Simulation summary

r2SCAN gives Au2CaSrZn (Imm2) (+1% uniaxial strain along [001]) a cell volume per atom of 24.6 Å3/atom.
PBEsol predicts that ScRhTe (F-43m) has a cell volume per atom of 20.3 Å3/atom.
PET-OMat-S (machine-learned potential) gives TaTi2CN2 (Cm) an E_form of -1.02 eV atom⁻¹.
r2SCAN predicts that CoPt2Cu (C2/m) has a magnetic moment per atom of 0.59 μB per atom.
r²SCAN+rVV10 gives HfTe2 (P63mc) a lattice parameter a of 3.971 angstrom, a unit cell dimension c of 13.76 angstrom, a crystallographic density Dx of 7.664 g/cm3 and a nearest-neighbor distance averaged over all atoms of 2.882 angstrom.
HISS gives CaTi2O4-type Al2MgO4 (+1.5% uniaxial strain along [100]) a calculated lowest direct band-gap energy E_dir of 8.409 eV.
r²SCAN+D3(BJ) predicts that BaN2O2Sr4 (C2/m) has an E_form of -1.54 eV atom⁻¹.
r²SCAN+rVV10 gives CaMnRhSi2 (I-4m2) a cell volume per atom of 16.5 Å3/atom.
r2SCAN gives As2SSc3 (Immm) (at 5 GPa) a lattice parameter a of 3.751 angstrom, a lattice constant b of 5.310 angstrom, a unit cell dimension c of 11.25 angstrom, a crystallographic density Dx of 4.693 g/cm3, a nearest-neighbor distance averaged over all atoms of 2.648 angstrom and a shortest Sc–X distance (X in the first shell) of 2.641 angstrom.
SevenNet-0 (machine-learned potential) predicts that ordered Mg0.5Cd0.5S (R-3m) has a cell volume per atom of 25.1 Å3/atom.
PBEsol predicts that AgAlNi2O4 (I-42m) (-1.2% biaxial strain in the (110) plane) has a largest single-site spin moment (m_max) of 1.482 Bohr magnetons, a strain energy Es of 1.818 meV/atom and an average in-plane normal stress (+ tensile, − compressive) of -2.069 GPa.
r²SCAN+D3(BJ) predicts that NbTi2Se6 (R-3) has a cell volume per atom of 21.8 Å3/atom.
r2SCAN gives Ru2Cu2Co (Immm) (remark: without LO-TO splitting) a highest optical phonon frequency at Γ of 235 cm-1.
LDA+U predicts that Cl4Cu2Fe (I-42m) has a magnetic moment per atom of 0.00 μB per atom.
r2SCAN gives In3PSb2 (P3m1) a calculated band gap of 0.00 eV.
HISS+SOC predicts that Rh5W3 (Amm2) has a cell volume per atom of 14.0 Å3/atom.